- In$_{2}$Mn$_{2}$TlCl$_{7}$ in C2/m, monoclinic: r2SCAN+U+rVV10 d$_{NN}$(Mn–Cl) 2.48 Å, d$_{NN}$(In–Cl) 3.06 Å, d$_{NN}$(Tl–Cl) 3.48 Å